DFT results

Compound & System & Theory & Remark & E_B(Br 3d5/2) (adsorbate-free surface E_vac = 0, calibrated to one experimental line) [eV] \\
\hline
clean amorphous Al₂O₃ surface & Br atom (bonded to Al of the surface) of reacted HBr (split into Br (on Al) and H (on O)), adsorbed at an areal density of 0.90/nm² & PBEsol ΔSCF on r2SCAN+rVV10 geometries & its lab check passed, but had no case like this; one small patch, and a learned potential made the glass; other products may be lower & 74.63 \\